Ag2Cl6Te (#148), 2D slab, 1 layer by rev-vdW-DF2 => VBM depth below vacuum 7.04 eV
GaNiPtSc (#187), (11-20) surface plane, 8.3 Å film by r2SCAN meta-GGA => average DOS within approximately ±0.2 eV of the Fermi level 0.613 states/eV per atom
AmI2 (#14) by DFT (PBEsol) => heat of formation -1.56 eV per atom
AgHfPd2 (#123), point defect V_Ag^×, 32-atom cell by optB88-vdW => average DOS within approximately ±0.4 eV of the Fermi level 0.374 states/eV per atom